DFT results

| crystal | system | theory | remark | result |
|---|---|---|---|---|
| Nb_4 on hydroxylated α-Al2O3(0001) (15.3 bridging OH nm⁻²) | lowest total energy among the structures sampled, no cluster-surface reaction | PBEsol | the same calculation in r2SCAN+rVV10 missed its lab check; rests on an intact structure that is metastable against reacting with the surface | Eb/n relative to isolated adatoms (positive = attractive) 3.13 eV; per-atom energy with the bulk metal as zero 3.12 eV; fragmentation energy, N → 2 + 2 atoms, both fragments adsorbed 4.00 eV |
| a 6-atom Bi cluster on bare Ge(100), with buckled dimers (p(2×2)) | lowest form found, unreacted with the surface | PBEsol | the same calculation in r2SCAN+rVV10 missed its lab check; may include a change of the surface itself | Eb/n relative to isolated adatoms (positive = attractive) 0.62 eV; detachment energy of one atom to an isolated adatom 1.31 eV |
| Bi_6 cluster adsorbed on Ir(111) | lowest total energy among the structures sampled, no cluster-surface reaction | RPBE | the same calculation in r2SCAN+rVV10 missed its lab check; a much lower form may have been missed; a larger cell may hold a lower, longer shape | Eb/n relative to isolated adatoms (positive = attractive) -0.28 eV; detachment energy of one atom to an isolated adatom -0.65 eV; cohesive energy per atom of the adsorbed cluster, including its bonding to the surface, vs. free atoms (positive = bound) 3.37 eV; fragmentation energy, N → 4 + 2 atoms, both fragments adsorbed -0.91 eV; fragmentation energy, N → 3 + 3 atoms, both fragments adsorbed -0.99 eV |
| Sb6 adsorbed on single-layer 1T-SnS2 | lowest total energy among the structures sampled, no cluster-surface reaction | PBEsol | the same calculation in r2SCAN+rVV10 missed its lab check; a cluster changed between flat and heaped in this method; the flat form isn't level | Eb/n relative to isolated adatoms (positive = attractive) 1.15 eV; detachment energy of one atom to an isolated adatom 1.23 eV; cohesive energy per atom of the adsorbed cluster, including its bonding to the surface, vs. free atoms (positive = bound) 2.70 eV; fragmentation energy, N → 4 + 2 atoms, both fragments adsorbed 1.35 eV; fragmentation energy, N → 3 + 3 atoms, both fragments adsorbed 1.38 eV |
| Mn_5 on clean Si(100)-p(2×2) with buckled dimers | lowest total energy among the structures sampled, no cluster-surface reaction | r²SCAN+rVV10 | this method missed its lab check; an atom lies within the surface; the intact adatom is only metastable; the flat form isn't level | Eb/n relative to isolated adatoms (positive = attractive) 0.24 eV; detachment energy of one atom to an isolated adatom 0.54 eV |
| Pd_2 cluster on TiN(111) with O at 100% of the next-layer N sites | lowest total energy among the structures sampled, no cluster-surface reaction | RPBE | the same calculation in r2SCAN+rVV10 missed its lab check; an idealized termination | Eb/n relative to isolated adatoms (positive = attractive) 0.13 eV; detachment energy of one atom to an isolated adatom 0.25 eV; cohesive energy per atom of the adsorbed cluster, including its bonding to the surface, vs. free atoms (positive = bound) 0.98 eV |
| a 2-atom Ir cluster on bare NiSi(010), in the setting Pnma, whose b is the shortest axis | lowest form found, including any reaction with the surface | RPBE | the same calculation in r2SCAN+rVV10 missed its lab check; may include a change of the surface itself; it reacts with the surface, and a lower structure may well be missing; the thin slab distorts; the surface is metastable, as it has a lower form | Eb/n relative to isolated adatoms (positive = attractive) 0.05 eV |
| 3-atom Sn cluster on the β-Si3N4(10-10) surface terminated by 4.5 NH2 and 4.5 NH per nm² | lowest total energy among the structures sampled, no cluster-surface reaction | PBEsol | the same calculation in r2SCAN+rVV10 missed its lab check; may include a change of the surface itself | Eb/n relative to isolated adatoms (positive = attractive) 1.05 eV; detachment energy of one atom to an isolated adatom 1.40 eV |
| a 6-atom Au cluster on W(110), with half a layer of O in threefold hollows (2×1) | lowest form found, unreacted with the surface | r²SCAN+rVV10 | this method missed its lab check; a larger cell may hold a lower, longer shape | Eb/n relative to isolated adatoms (positive = attractive) -0.05 eV; detachment energy of one atom to an isolated adatom 0.11 eV; per-atom energy with the bulk metal as zero 0.38 eV; cohesive energy per atom of the adsorbed cluster, including its bonding to the surface, vs. free atoms (positive = bound) 3.44 eV; fragmentation energy, N → 4 + 2 atoms, both fragments adsorbed -0.40 eV; fragmentation energy, N → 3 + 3 atoms, both fragments adsorbed -1.19 eV |
| Al_6/TiC(100) (clean surface) | lowest total energy among the structures sampled, no cluster-surface reaction | PBEsol | the same calculation in r2SCAN+rVV10 missed its lab check; a much lower form may have been missed | Eb/n relative to isolated adatoms (positive = attractive) 1.00 eV; per-atom energy with the bulk metal as zero -0.10 eV; cohesive energy per atom of the adsorbed cluster, including its bonding to the surface, vs. free atoms (positive = bound) 3.91 eV; fragmentation energy, N → 4 + 2 atoms, both fragments adsorbed 1.95 eV; fragmentation energy, N → 3 + 3 atoms, both fragments adsorbed 2.97 eV |
| a 4-atom Rh cluster on θ-TaN(0001), with a full layer of NH in the places of the next N | lowest form found, unreacted with the surface | r²SCAN+rVV10 | this method missed its lab check; the intact adatom is only metastable; rests on an intact structure that is metastable against reacting with the surface; the program warned about an electronic state; the slab's magnetism may be an artefact; an idealized termination | Eb/n relative to isolated adatoms (positive = attractive) 1.17 eV |